First-principles data

With PBE0-D3(BJ)/SMD//B3LYP-D4, we obtain for the aqueous cleavage of the Hf-O bond of Hf(OH)3-OZr(OH)3 (a cluster model of doped or mixed HfO2) by HF with H3O⁺ (3 further explicit waters, etchant at 1 mol/L, its parts already together, an alternative to the lowest path found, a path on which the metal first binds the new group) (remark: this method missed its lab check; the metal has fewer neighbors than in many solids, so may react far more easily than its film; the metal may hold too few waters; ωB97M-V's barriers on metals are below measured ones; forms with a further bridge, which can be much lower, were left out) an activation free energy at 25 °C (largest rise from the reactants or any earlier minimum) of 54.2 kJ/mol.
With r²SCAN-D4/SMD//B3LYP-D4, we obtain for the Si–N bond-breaking reaction of the SiCN model cluster Si(CH2SiH3)(OH)2-NHSiH3 with HO2⁻ (O–O bond retained) in water (associative pathway, 3 additional explicit waters, etchant concentration 1 mol/L) (remark: this method missed its lab check; ωB97M-V's Si-N barriers are far below those from measured etch rates) an activation free energy at 25 °C (largest rise from the reactants or any earlier minimum) of 52.6 kJ/mol and a log10(k_Eyring/s⁻¹) per bond at 25 °C with 1 mol/L etchant of 3.6.
With LC-ωPBE-D3(BJ)/SMD//B3LYP-D4, we obtain for In–N bond cleavage in In(OH)F(H2O)-NHIn(OH)2(H2O) (a cluster model of InN) by H3PO4 in aqueous solution (alternative path (not the lowest found) with the incoming ligand adding to the metal first, 3 extra explicit waters, 1 M etchant) (remark: this method missed its lab check; the metal has fewer neighbors than in many solids, so may react far more easily than its film; the metal may hold too few waters; ωB97M-V's barriers on metals are below measured ones; forms with a further bridge, which can be much lower, were left out) an activation free energy at 25 °C (largest rise from the reactants or any earlier minimum) of 79.8 kJ/mol.
Calculations on the aqueous oxidation of the Si-Si bond of SiH2(OH)-SiH2BH3⁻ (a cluster model of boron-doped silicon) by peracetic acid (3 further explicit waters, etchant at 1 mol/L, a second alternative to the lowest path found, one-step oxidation) with PBE0-D3(BJ)/SMD//B3LYP-D4 (remark: this method missed its lab check) yield an activation free energy at 25 °C (largest rise from the reactants or any earlier minimum) of 85.5 kJ/mol.